Calculated properties

Crystal & Space group & Theory & Theoretical gap of one spin [eV] \\
\hline
BaCoFeCmO6 & Cm & HSE06 & 2.02 \\
CuMn4InSe8 & F-43m & HSE06 & 1.10 \\
Cs5PdAs2 & P6_3/mmc & HSE06 & 0.93 \\
Li3Cu4FeO8 & C2/m & HSE06 & 3.38 \\
NaTl4Np3S8 & R-3m & HSE06 & 2.25 \\
K4Pa3SnO12 & Im-3m & HSE06 & 5.29 \\
MnGeSe3 & R-3 & HSE06 & 2.19 \\
Mn2GaV2Se8 & Imm2 & HSE06 & 1.03 \\